| Compound | Method | Pressure coefficient of the highest-frequency mode [cm-1/GPa] | −∂ln ν/∂ln V for the topmost phonon mode | Minimum Grüneisen coefficient of vibrational modes with wavenumbers of at least 50 cm-1 | Elastic bulk modulus [GPa] |
|---|---|---|---|---|---|
| NaCl-type GdTe | r²SCAN+rVV10 | 4.4 | 1.90 | 1.9 | 65 |